Calculated properties

At the r2SCANh level, SmTlTe2 in R-3m, rhombohedral shows a static ε_r of 21.1. At the HSEsol level, CuGaTeS in I212121 shows a static ε_r of 10.4.